Crystal  Space group  Case  Theory  Remark  Result
Co$_2$NiCu$_3$Al$_6$  P1, #1  -  DFT (PBEsol)  -  density of states within about 0.4 eV of the Fermi energy 0.369 states/eV per atom; maximum local spin moment 0.000 μ_B; spin polarisation in the vicinity of the Fermi level -0.61 %
ordered Zr$_{1.5}$Ti$_{1.5}$CN$_2$  Pmm2, #25  Hf-for-Zr substitution (HfZr) (next to 6 N), 16.7% Hf doping  r2SCAN meta-GGA  -  density of states within about 0.4 eV of the Fermi energy 0.331 states/eV per atom
Mn3Fe8Si5  Pm-3m  -  HSE06 hybrid DFT  -  density of states within about 0.4 eV of the Fermi energy 0.218 states/eV per atom; spin polarisation in the vicinity of the Fermi level 69.84 %; maximum local spin moment 3.443 μ_B
Fe5Co3B8  Pmm2  -  DFT (PBEsol)  -  density of states within about 0.4 eV of the Fermi energy 0.714 states/eV per atom; spin polarisation in the vicinity of the Fermi level -29.98 %; maximum local spin moment 1.201 μ_B
D019 MoCo$_3$  -  Re-for-Mo substitution (ReMo), 1 out of 6  HISS  -  density of states within about 0.4 eV of the Fermi energy 0.412 states/eV per atom; spin polarisation in the vicinity of the Fermi level 3.96 %; total spin moment per cell 35.31 μ_B; maximum local spin moment 1.988 μ_B
ordered MoVS$_{1.5}$Te$_{2.5}$  P3m1, #156  neutral S vacancy ($\mathrm{Vac_{S}}$) (site 2 of 3), simulation box of 36 atoms  rVV10  -  density of states within about 0.4 eV of the Fermi energy 0.382 states/eV per atom; spin polarisation in the vicinity of the Fermi level 8.83 %; total spin moment per cell 7.046 μ_B; maximum local spin moment 1.328 μ_B
Pt13Ag3  P-6m2  neutral Ag vacancy (site 1 of 2), 48-atom cell  r2SCAN+rVV10+SOC  -  density of states within about 0.4 eV of the Fermi energy 1.016 states/eV per atom
Co$_3$Cu$_4$Ni  Pm, #6  -  HSE06 hybrid DFT  -  density of states within about 0.4 eV of the Fermi energy 0.280 states/eV per atom; spin polarisation in the vicinity of the Fermi level -27.09 %; maximum local spin moment 2.008 μ_B
YRh$_4$CuGa$_2$  P4/mmm, #123  -  vdW-DF3-opt2  -  density of states within about 0.4 eV of the Fermi energy 0.516 states/eV per atom
HfIr$_5$Al$_4$  P4/mmm, #123  -  HSEsol  doubtful  density of states within about 0.4 eV of the Fermi energy 0.132 states/eV per atom
MnFe3PtNi3  Imm2  Zn substituting for Ni (site 2 of 3), 16.7% Zn  r2SCAN meta-GGA  -  density of states within about 0.4 eV of the Fermi energy 0.628 states/eV per atom; spin polarisation in the vicinity of the Fermi level -51.05 %; total spin moment per cell 27.73 μ_B; maximum local spin moment 3.481 μ_B
Hf$_4$Al$_3$  Cmmm, #65  neutral C in an interstitial position ($\mathrm{C_{i}}$), simulation box of 28 atoms  LAK  -  density of states within about 0.4 eV of the Fermi energy 0.448 states/eV per atom
Hf$_2$Zr$_2$NbS$_{10}$  P3m1, #156  I-for-S substitution (IS) (site 4 of 10), 1 out of 30  DFT-LDA  -  density of states within about 0.4 eV of the Fermi energy 0.293 states/eV per atom
Rh$_3$PtTe$_8$  C2/m, #12  -  DFT (PBEsol)  -  density of states within about 0.4 eV of the Fermi energy 0.438 states/eV per atom
Pd$_6$AgBi  P4/mmm, #123  neutral N in an interstitial position ($\mathrm{N_{i}}$), simulation box of 32 atoms  r2SCAN+SOC  doubtful: the average over energy may be far from the value at the Fermi level itself, and can even change the other way  density of states within about 0.4 eV of the Fermi energy 0.632 states/eV per atom
gamma-TiAl  P4/mmm  Ru substituting for Ti, 25% Ru  DFT-LDA  -  density of states within about 0.4 eV of the Fermi energy 0.792 states/eV per atom